Simulation summary

According to HSE06 ΔSCF on r2SCAN+rVV10 geometries, a C atom (in C9H24HfN3; bonded to 3 H and N; one of 3 alike) of the adsorbed product of the step O-H* + Hf(NEtMe)4 → O-Hf(NEtMe)3* + HNEtMe on hydroxylated (-111) surface of monoclinic HfO<sub>2</sub> with 2.3 terminal and 2.3 bridging OH groups per nm² (adsorbed at an areal density of 0.76/nm²) (remark: not checked against measurements; the product may have lower forms) has a C 1s BE shift with respect to C attached to 3 H and one N in gas-phase tetrakis(ethylmethylamino)hafnium of -0.05 eV.
At the r2SCAN ΔSCF on r2SCAN+rVV10 geometries level, a C atom (in C4CrO4; bonded to O and Cr, and to Ir of the surface) of reacted Cr(CO)6 (split into C4CrO4 (on Ir) and 2 × CO (on Ir)) on bare Ir(111) (coverage 0.98 per nm²) (remark: not checked against measurements; other products may be lower) shows a C 1s BE shift (adsorbate-free surface WF added, ref. C bound to O and Cr in Cr(CO)<sub>6</sub> gas) of -2.69 eV, an initial-state part of the C 1s shift (relative to C bonded to O and Cr in gaseous Cr(CO)6, after adding the adsorbate-free surface's work function) of 0.16 eV and a final-state (screening) part of the C 1s shift (relative to C bonded to O and Cr in gaseous Cr(CO)6, after adding the adsorbate-free surface's work function) of -2.85 eV.
According to PBEsol ΔSCF on r2SCAN+rVV10 geometries, a C atom (in C2H6Si; bonded to 3 H and Si; one of 2 alike) of the adsorbed product of the step O-H* + O-SiMe2(NMe2)* → (O)2SiMe2* + HNMe2 (earlier: SiMe2(NMe2)2 binds at O-H and loses NMe2 as HNMe2) on hydroxylated α-Al<sub>2</sub>O<sub>3</sub>(0001) (15.3 bridging OH/nm²) (adsorbed at an areal density of 0.73/nm²) (remark: not checked against measurements; the product may have lower forms) has a C 1s BE shift referenced to C attached to 3 H and one Si in BDMADMS vapor of -1.46 eV.
At the HSE06 ΔSCF on r2SCAN+rVV10 geometries level, a C atom (in C6H10; bonded to 3 H and C; one of 2 alike) of reacted 3-hexyne (inserted into a surface Si-Si bond) on H/Si(100)-(2×1) (1 ML, one H per dimer atom) (adsorbed at an areal density of 0.85/nm²) (remark: not checked against measurements; other products may be lower) shows a core-level C 1s binding-energy shift (relative to C bonded to 3 H and C in gaseous hexyne) of -1.08 eV.
At the PBEsol ΔSCF on r2SCAN+rVV10 geometries level, a C atom (in a molecule with no bond to the surface; bonded to 3 H and O; one of 3 alike) of intact adsorbed Si(nPr)(OMe)3 on amorphous SiO2 with 4.1 OH per nm² (coverage 0.69 per nm²) (remark: not checked against measurements; one small patch, and a learned potential made the glass; the surface is metastable, as it has a lower form) shows a core-level C 1s binding-energy shift (relative to C bonded to 3 H and O in gaseous Si(nPr)(OMe)3) of -0.20 eV.
At the r2SCAN ΔSCF on r2SCAN+rVV10 geometries level, a C atom (bonded to 3 H and N; one of 9 alike) of intact adsorbed Ta(NMe2)5 on clean Mo(110) (adsorbed at an areal density of 0.89/nm²) (remark: not checked against measurements; partly dissociated, with a bond stretched by over 18%; at best metastable, as a reacted form is lower) shows a C 1s BE shift (adsorbate-free surface WF added, ref. C bonded to 3 H and N in PDMAT gas) of -0.46 eV, an initial-state part of the C 1s shift (relative to C bonded to 3 H and N in gaseous Ta(NMe2)5, after adding the adsorbate-free surface's work function) of 1.82 eV and a final-state (screening) part of the C 1s shift (relative to C bonded to 3 H and N in gaseous Ta(NMe2)5, after adding the adsorbate-free surface's work function) of -2.28 eV.
At the HSE06 ΔSCF on r2SCAN geometries level, the C-H pair (C<sub>Si</sub>–H<sub>i</sub>) in 4H-SiC (4H polytype, charge +1, on the Si site with 4 C at 1.88 to 1.89 Å, atom: C with 3 C at 1.53 to 1.54 Å, part of the defect) (remark: such values missed their lab check) shows a C 1s binding energy minus its site-averaged value in the defect-free lattice of 4.18 eV.
According to PBEsol ΔSCF on r2SCAN+rVV10 geometries, a C atom (in C5H7CuO2; bonded to O and 2 C; one of 2 alike) of the adsorbed product of the step Cu(acac)2 → Cu(acac)* + acac* on bare Ru(0001) (coverage 0.99 per nm²) (remark: not checked against measurements; the product may have lower forms) has a ΔBE(C 1s) vs. C bonded to 4 H in gas-phase CH<sub>4</sub>, after adding the work function Φ of the adsorbate-free surface of 0.10 eV.
According to HSE06 ΔSCF on r2SCAN+rVV10 geometries, a C atom (in C4H15HfN4; bonded to 3 H and N; one of 4 alike) of the adsorbed product of the step N-Hf(NMe2)3* + N2H4 → N-Hf(NMe2)2(NHNH2)* + HNMe2 (earlier: Hf(NMe2)4 binds at N-H and loses NMe2 as HNMe2) on β-Si<sub>3</sub>N<sub>4</sub>(0001) (6.0 NH<sub>2</sub>/nm², 6.0 NH/nm²) (adsorbed at an areal density of 0.67/nm²) (remark: not checked against measurements; the product may have lower forms) has a shift of the carbon 1s binding energy from that of carbon bonded to 3 H and one N in tetrakis(dimethylamino)hafnium vapour of -1.78 eV.
At the r2SCAN ΔSCF on r2SCAN+rVV10 geometries level, a C atom (bonded to N and 2 C) of intact adsorbed aniline on clean c-TaN(100) with a distorted structure (adsorbed at an areal density of 0.65/nm²) (remark: not checked against measurements; the thin slab distorts; the surface is metastable, as it has a lower form; the slab is probably too thin, so it may be 0.4 eV off) shows a core-level C 1s binding-energy shift (relative to C bonded to N and 2 C in gaseous aniline, after adding the adsorbate-free surface's work function) of -2.37 eV, an initial-state part of the C 1s shift (relative to C bonded to N and 2 C in gaseous aniline, after adding the adsorbate-free surface's work function) of 0.93 eV and a final-state (screening) part of the C 1s shift (relative to C bonded to N and 2 C in gaseous aniline, after adding the adsorbate-free surface's work function) of -3.30 eV.
At the RPBE ΔSCF on r2SCAN+rVV10 geometries level, a C atom (bonded to 2 H, C and Ga; C-C 1.52 Å, C-Ga 1.99 Å) of intact adsorbed GaEt3 on bare (110) face of NiAl (adsorbed at an areal density of 1.08/nm²) (remark: not checked against measurements; at best metastable, as a reacted form is lower) shows a core-level C 1s binding-energy shift (relative to C bonded to 2 H, C and Ga in gaseous GaEt3, after adding the adsorbate-free surface's work function) of -1.26 eV.
According to PBEsol ΔSCF on r2SCAN+rVV10 geometries, a C atom (in CH3Al; bonded to 3 H and Al) of the adsorbed product of the step O-H* + O-AlMe2* → (O)2AlMe* + CH4 (earlier: AlMe3 monomer binds at O-H and loses Me as CH4) on non-crystalline InGaZnO<sub>4</sub> carrying 6.9 OH per nm² of surface (adsorbed at an areal density of 0.86/nm²) (remark: not checked against measurements; one small patch, and a learned potential made the glass; the surface is metastable, as it has a lower form; the product may have lower forms) has a C 1s core-level shift (CLS) referenced to C coordinated by 3 H and Al in the free AlMe3 molecule of -1.57 eV.